Simulation summary

## baddeleyite-type hafnia, Ca_Hf-Cu_i pair, charge 0, spin 1/2, about C1 symmetry, nucleus: Cu with 4 O at 1.90 to 1.94 Å, 1 Ca at 2.52 Å and 1 Hf at 2.58 Å, part of the defect and with the most spin
r2SCAN on HSE06 geometries results
net spin on the atom (in its Voronoi cell): 0.581 electrons